{"formula": "CaWN3", "sg": "C2/m", "xc": "r2SCAN+rVV10", "W_ad on Cu(001) (r²SCAN+rVV10) [J m-2]": 1.48, "r2SCAN+rVV10 interfacial energy with Cu(001) [J m-2]": 1.50, "ratio of work of adhesion to work of cohesion for the interface with Cu(001) (DFT, r2SCAN+rVV10)": 0.36}
{"formula": "Fe2Co3", "sg": "I4/mmm", "case": "partner: Cu(001), face: (1 1 0)", "xc": "r2SCAN+rVV10", "W_ad on Cu(001) (r²SCAN+rVV10) [J m-2]": 3.67, "ratio of work of adhesion to work of cohesion for the interface with Cu(001) (DFT, r2SCAN+rVV10)": 0.896, "r2SCAN+rVV10 interfacial energy with Cu(001) [J m-2]": 1.39}
{"formula": "CaMoN3", "sg": "C2/m", "xc": "r2SCAN+rVV10", "W_ad on Cu(001) (r²SCAN+rVV10) [J m-2]": 1.48, "r2SCAN+rVV10 interfacial energy with Cu(001) [J m-2]": 1.58, "ratio of work of adhesion to work of cohesion for the interface with Cu(001) (DFT, r2SCAN+rVV10)": 0.36}
{"formula": "LuNi2B2C", "sg": "I4/mmm", "xc": "r2SCAN+rVV10", "W_ad on Cu(001) (r²SCAN+rVV10) [J m-2]": 3.65, "ratio of work of adhesion to work of cohesion for the interface with Cu(001) (DFT, r2SCAN+rVV10)": 0.89}
{"formula": "La4Ni2InB6", "sg": "R-3m", "xc": "r2SCAN+rVV10", "W_ad on Cu(001) (r²SCAN+rVV10) [J m-2]": 2.56}